At the DD-PBE0 on HSE06 geometries level, the Zr(Hf)–O(i) center in monoclinic hafnium(IV) oxide [No. 14] (charge +1, spin 1/2, about C1 symmetry, nucleus: Hf with 8 O at 2.06 to 2.58 Å, 2.58 Å from the atom with the most spin) (remark: this charge is never the stable one) shows a net spin on the atom (in its Voronoi cell) of -0.004 electrons.
According to HSE06, an Au(i) center in wurtzite gallium mononitride [No. 186] (charge +2, spin 1/2, about Cs symmetry, nucleus: Au with 2 N at 1.90 to 2.08 Å and 2 Ga at 2.33 to 2.42 Å, part of the defect, 1.9 Å from the atom with the most spin) has a net spin on the atom (in its Voronoi cell) of 0.101 electrons, a net s spin on the atom (in its PAW sphere) of -0.007 electrons, a net p spin on the atom (in its PAW sphere) of -0.001 electrons and a net d spin on the atom (in its PAW sphere) of 0.103 electrons.